DFT results

formula & space group & functional & formation enthalpy [eV atom⁻¹] \\
\hline
KLaO$_{2}$ & #166 & HSE06 & -2.69 \\
KCo$_{2}$ScSe$_{4}$ & #164 & r2SCAN+rVV10 & -1.03 \\
NiCoF$_{6}$ & #148 & r2SCAN+U & -1.96 \\
Ba3MoO6 & R-3 & HSE06 & -2.57 \\
SrFe$_{2}$OSe$_{2}$ & #59 & r2SCAN & -1.38 \\
Ag2TeS3 & Cc & r2SCANh & -0.11 \\
AgCrS$_{2}$ & #166 & PBE & -0.52 \\
TaB$_{4}$ & #194 & r2SCAN & -0.25 \\
Ti$_{8}$O$_{11}$ & #12 & r2SCAN+U & -2.99 \\
Pt$_{2}$SbTe$_{2}$ & #194 & r2SCAN & -0.42 \\
K$_{2}$TlTaTe$_{4}$ & #121 & r2SCAN+rVV10 & -0.74 \\
LuAsO3 & R3m & r2SCAN+rVV10 & -2.59 \\
Ag$_{4}$MgSnTe$_{4}$ & #166 & HSEsol & -0.33 \\
CrB$_{2}$O$_{3}$F$_{2}$ & #36 & r2SCAN+rVV10 & -2.63 \\
VOF$_{2}$ & #9 & r2SCAN+U+rVV10 & -2.84 \\
KCuI4 & Cmcm & r2SCAN+rVV10 & -0.58 \\
Cu$_{4}$Fe$_{5}$O$_{9}$ & #6 & r2SCAN+U & -1.27 \\
LiFeF$_{4}$ & #65 & HSE06 & -2.80 \\
Gd6O7NF & Cm & r2SCAN & -3.48 \\
Mn$_{3}$V$_{2}$O$_{8}$ & #166 & r2SCAN+U & -2.28 \\
Ba$_{2}$YGaTe$_{5}$ & #36 & r2SCAN & -1.55 \\
CaTi$_{2}$B$_{6}$ & #191 & PBE & -0.76 \\
CaCeS$_{2}$ & #166 & PBE & -2.04 \\
TaNCl & #59 & r2SCAN+rVV10 & -1.42 \\